Computed values

[rev-vdW-DF2//r2SCAN+rVV10] initially bare Rh(100), after adsorbing 20.9 H per nm², 1.15 nm² cell (remark: r2SCAN+rVV10 missed its lab check on level shifts; r2SCAN+rVV10's magnetism here may be an artefact): Φ = 5.53 eV, Φ(modified) − Φ(unmodified) = 0.15 eV
[HSE06 on r2SCAN geometries] amorphous In-Ga mixed oxide with a molar In-to-Ga ratio of 1:5, O atom (bonded to 2 In and 1 Ga at 1.81 to 2.17 Å), defect-free, melt-quenched sample 4 (remark: such values missed their lab check; a learned potential made the glass): nuclear quadrupole coupling constant C_Q of ¹⁷O = 5.21 MHz
[rev-vdW-DF2//r2SCAN+rVV10] hydroxylated anatase TiO2(001) with 4.7 terminal OH/nm², reaction O-H* + Si2Cl6 → O-Si(SiCl3)Cl2* + HCl (first ligand exchange; SiCl3 = trichlorosilyl), 1.28 nm² supercell (remark: not checked against measurements; a more strongly bound state lies off this path): reactant adsorption energy (negative if bound) = -0.48 eV
[DFT-r2SCAN] Pt on Si's site with added H near the SiO2/Si(001) interface, model 3, in the silicon, 3.4 Å away from interface 1 (remark: one site in one model; not checked against measurements): binding energy E_b (> 0 if bound) with respect to the H interstitial 8.3 Å deep in Si, for E_F at the Si VBM = 1.08 eV, energy gained on trapping H from an interstitial site 8.3 Å deep in the Si with E_F at Si midgap = 1.51 eV, binding energy with respect to the hydrogen interstitial 8.3 Å deep in the silicon (positive when bound) for a Fermi level at the silicon conduction band edge = 1.69 eV
[DFT-HSE06] alpha-quartz SiO2 [P3_221, No. 154], Ag_Si, net spin moment: 1 μB for charge -2, 0 μB for charge -3, metastable defect configuration for charge -2 (remark: an unsure charge correction): (-2/-3) charge transition level above the VBM = 5.94 eV, (-2/-3) charge transition level below the CBM = 1.88 eV
[DFT-HSE06] beta-Ga2O3, (S_O–Va_Ga) defect complex, spin-1/2 center with net charge 0 and roughly C1 symmetry, on the gallium site surrounded by 4 O at 1.84 Å on average and the oxygen site surrounded by 3 Ga at 1.87 Å on average (remark: a lower, rearranged state exists): spin population summed over all Ga atoms = 0.03 electrons, spin population summed over all O atoms = 0.41 electrons, spin population summed over all S atoms = 0.56 electrons
[r2SCAN with HSE06 band edges] alpha-AlF3, Mn_i (remark: a lower state may be missing; less sure for a partly filled d or f shell; the host's gap may be too narrow; the guest may have taken a host atom's site): (+1/-1) charge transition level above the VBM = 8.73 eV, (+1/-1) charge transition level below the CBM = 1.78 eV
[HSE06 ΔSCF on r2SCAN+rVV10 geometries] clean surface of Al2O3 in the amorphous phase, surface Al atom (bonded to 3 O, and to C of the adsorbate; 0.1 Å below the adsorbate-free surface's top heavy atom) beside reacted InMe3 (split into C2H6In (on O) and CH3 (on Al)), coverage 0.90 × 10¹⁴ cm⁻² (remark: its lab check passed, but had no case like this; one small patch, and a learned potential made the glass; other products may be lower): Al 2p3/2 chemical shift referenced to the substrate's own Al 2p3/2 line = -0.93 eV
[DFT-r2SCAN] magnesium oxide (MgO), H_i, total magnetization (μB): 0 for q = +1, 1 for q = 0 (remark: one charge is never the lowest (negative U); one vibration describes it poorly; such values missed their lab check): Huang–Rhys factor in charge state +1, starting from the geometry of charge state 0 = 20, effective phonon frequency ħΩ for charge state +1 in the +1/0 configuration coordinate diagram = 205 meV, effective phonon frequency ħΩ for charge state 0 in the +1/0 configuration coordinate diagram = 66 meV, emission linewidth at 0 K for hole capture by the 0 charge state = 0.62 eV
[r2SCAN+rVV10] polar orthorhombic (Pca21) HfO2 with Sr on 6.25% of the cation sites and compensating vacancies on 3.12% of the O sites, clamped to the polar phase's (111) plane at +2% biaxial strain, in its own lowest orientation, one quasi-random Hf30Sr2O62 cell (remark: the best-oriented polar phase is strongly distorted): average Bader charge of Sr = 1.60 e, average Bader charge of Hf = 2.72 e, average Bader charge of O = -1.37 e
[r2SCAN+rVV10] reconstructed clean C54-TiSi2(001) after adsorption of 3.8 F per nm², 1.57 nm² supercell (remark: a rebuilt layer, which a real surface needn't reach; from a provisional projection): average ICOHP per intact back bond to Si or Ti prior to modification, for surface Ti subsequently coordinated by 1 added F = -1.87 eV, average ICOHP of intact back bonds to Si and Ti after modification, for surface Ti bonded to 1 added F = -1.43 eV
[rev-vdW-DF2] TiF3(ads) → TiF2(ads) + F(ads) on Ti5Si3(0001) with mixed Si/Ti termination (remark: this method missed its lab check; the program warned about an electronic state): activation barrier relative to the adsorbed reactant = 0.59 eV
[PBEsol on r2SCAN+rVV10 geometries] vacuum-separated Hf0.5Zr0.5O2 (100) slab containing 6 cation planes and constructed from the non-centrosymmetric orthorhombic structure (space group Pca2_1), polar axis c, Hf and Zr in alternate planes, 1×2 cell, bare, doped with 1 N for O and 1 F for O per 51 Å² cell, dopants in the outermost cation layer at the face with the lower vacuum level before doping (remark: not checked against measurements; the doped film is only metastable): N incorporation energy from HF and NH3 with H2O formed = 0.985 eV per N, ΔE_vac(doped) − ΔE_vac(undoped), both taken as the originally higher-E_vac face minus the originally lower one = 0.36 eV
[r2SCAN+rVV10] m-WO3(001), clean surface, etch step *W + *OH + HF(g) → *W-F + H2O(g) (HF turning OH into H2O; once the site has reacted with 1 HF), 1.08 nm² supercell (remark: not checked against measurements; a better way to the gas may need less): energy change on desorption of the gaseous product = 2.24 eV
[LAK on r2SCAN geometries] amorphous InGaZnO4, O vacancy holding one H (charge 0; as H on metal; the missing O was bonded to 1 Ga and 2 Zn; nearest metals Zn at 1.8 Å, Ga at 1.9 Å, Zn at 2.0 Å, Zn at 2.7 Å and Zn at 3.3 Å) (remark: not checked against measurements; a learned potential made the glass; it may ionize in a larger cell; this form is never the stable one in HSE06): standard deviation σ of the entire In, Ga and H hyperfine pattern in ESR = 103.3 mT, overall ESR hyperfine broadening from In, Ga and H nuclei (standard deviation σ, single dominant nucleus excluded) = 7.1 mT, spin delocalization (participation ratio, fraction of the ~170-atom cell) = 0.034
[DD-RSH-CAM] MgAl2O4 spinel [Fd-3m], K on Mg's site (remark: this method missed its lab check on levels): emission FWHM at 300 K for electron capture in charge state 0 = 0.88 eV